Computed values

PBEsol gives Sc3NiIn2 (P4/mmm) a frequency of the lowest Γ-point optical mode (negative values denote imaginary frequencies) of 73.62 cm⁻¹. PBEsol predicts that Al4AsS3 (I4/mmm) (+3.6% uniaxial deformation along [001], cell otherwise fixed) has a frequency of the lowest Γ-point optical mode (negative values denote imaginary frequencies) of -72.59 cm⁻¹.